{"compound": "As3 In6 P2 Sb1", "space_group": "Pmm2", "method": "PET-OMAD-S+D3(BJ) (machine-learned potential)", "remark": "without LO-TO splitting", "ω_max(Γ) [cm-1]": 328}
{"compound": "Ag3 K3 P2", "space_group": "R-3m", "method": "r2SCAN", "volume per atom [Å³/atom]": 26}
{"compound": "Mg1 S6 Zn5", "space_group": "Pmm2", "method": "PET-OMAD-S+D3(BJ) (machine-learned potential)", "volume per atom [Å³/atom]": 19}
{"compound": "Rb4AuI3", "space_group": "Cmmm", "system": "at 6 GPa", "method": "r2SCAN", "unit-cell parameter a [Å]": 8.476, "b-axis length [Å]": 13.31, "lattice parameter c [Å]": 5.181, "mass per unit volume [g/cc]": 5.225, "average nearest-neighbor distance ⟨dNN⟩ [Å]": 3.285, "shortest center-to-vertex distance in the Au coordination polyhedron [Å]": 3.219}
{"compound": "Pt1 S2 Se2 Sn1", "space_group": "P-3m1", "system": "-2% isotropic strain within the (0001) plane", "method": "rVV10", "remark": "without LO-TO splitting", "ω_max(Γ) [cm-1]": 319}
{"compound": "Ta2CoAl3", "space_group": "R-3m", "method": "MACE-MPA-0 (machine-learned potential)", "volume per atom [Å³/atom]": 15}
{"compound": "Cd2 O1 Rb2 Se2", "space_group": "C2/m", "method": "DD-RSH-CAM", "calculated energy gap [eV]": 3.3}
{"compound": "Rb2SeCl4I2", "space_group": "I4/m", "method": "r²SCAN+D4", "remark": "without LO-TO splitting", "ω_max(Γ) [cm-1]": 262}
{"compound": "S2 Sb2 Te1", "space_group": "R-3m", "system": "-1.5% isotropic strain within the (0001) plane", "method": "HSE06+D3(BJ)", "calculated energy gap [eV]": 1.3}
{"compound": "Ga1 Y5", "space_group": "P4/mmm", "method": "vdW-DF3-opt1", "volume per atom [Å³/atom]": 28}
{"compound": "Ba1 Ge1 Sr1", "space_group": "F-43m", "method": "r2SCAN", "enthalpy of formation [eV/atom]": -0.6}
{"compound": "SrBeSbH", "space_group": "P3m1", "system": "on the lattice of CaBeSbH", "method": "HSE06", "calculated energy gap [eV]": 1.9}